With DFT-r2SCAN, we obtain for the (201) surface of Cu6 S8 Sn1 W1 (space group P4̄m2) a surface energy of 0.44 J/m2.

With DFT-r2SCAN, we obtain for the (202̄1) surface of N1 Zr1 (space group P6₃/mmc) a surface energy of 2.17 J/m2.

With DFT-r2SCAN, we obtain for the (20-21) surface of Sr3Ga3Ge2TaO14 (space group P321) a surface energy of 1.23 J/m2.

With r²SCAN+rVV10, we obtain for the (201̄) surface of Br5 S3 Sb3 Sr1 (space group P1) a surface energy of 0.23 J/m2.

With DFT-r2SCAN, we obtain for the (001) surface of Lu2 O6 S7 Th2 Zn6 (space group P4̄m2) a surface energy of 0.74 J/m2.

Calculations on the (0001) surface of Cl2 Y1 (space group P6₃/mmc) with r²SCAN+D4 yield a surface energy of 0.08 J/m2.

With r²SCAN+rVV10, we obtain for the (310) surface of Au2 Mg1 Pb4 Pt4 Sn1 Zr4 (space group I4̄) a surface energy of 1.41 J/m2.

Calculations on the (101̄2) surface of I6 Pb1 Sn2 (space group P3̄1m) with DFT-r2SCAN yield a surface energy of 0.09 J/m2.

Calculations on the (20-1) surface of Tl4Au3Te4 (space group C2/m) with r²SCAN+rVV10 (remark: perhaps lowered by a distortion) yield a surface energy of 0.33 J/m2.

Calculations on the (213̄0) surface of Ag1 Pt7 Y6 (space group R3̄) with DFT-r2SCAN yield a surface energy of 1.27 J/m2.

With DFT-r2SCAN, we obtain for the (001) surface of Ni4 Pd4 W3 (space group C2/m) (spin-paired calculation) a surface energy of 1.95 J/m2.

Calculations on the (221) surface of B2 NiAl (space group Pm-3m) (no spin) with DFT-r2SCAN yield a surface energy of 2.12 J/m2.

With r²SCAN+rVV10, we obtain for the (110) surface of Sn1 Te32 Zn31 (space group P4̄3m) a surface energy of 0.38 J/m2.

Calculations on the (101) surface of O4 Sr2 Th1 (space group Pbam) with DFT-r2SCAN yield a surface energy of 0.99 J/m2.

Calculations on the (100) surface of Ag3 As3 Ga2 O12 (space group Ia3̄d) with DFT-r2SCAN yield a surface energy of 0.86 J/m2.

Calculations on the (10-10) surface of kotulskite (PdTe) (space group P63/mmc) with DFT-r2SCAN yield a surface energy of 0.47 J/m2.

With DFT-r2SCAN, we obtain for the (111̄) surface of Na23 S31 Sb7 (space group C2) a surface energy of 0.24 J/m2.

With r²SCAN+rVV10, we obtain for the (101̄0) surface of Al1 Br3 Cl4 Tl4 (space group P6₃) (alternative termination) a surface energy of 0.20 J/m2.

Calculations on the (101̄0) surface of Al3 Ni1 Si2 Sm3 (space group P6̄2m) (spin-paired calculation) with DFT-r2SCAN yield a surface energy of 1.18 J/m2.

With DFT-r2SCAN, we obtain for the (021) surface of Mn2Co3Ni (space group Cmmm) a surface energy of 2.40 J/m2.

With r²SCAN+rVV10, we obtain for the (122) surface of As1 Ga1 Hg1 Se3 Zn2 (space group Pmm2) a surface energy of 0.55 J/m2.

With r²SCAN+rVV10, we obtain for the (201) surface of As2P2S7 (space group P21/c) a surface energy of 0.19 J/m2.

With DFT-r2SCAN, we obtain for the (110) surface of K3 O4 V1 (space group P2₁3) a surface energy of 0.34 J/m2.

Calculations on the (112) surface of Ga2 Pt1 Sc1 (space group Cmcm) with DFT-r2SCAN yield a surface energy of 1.40 J/m2.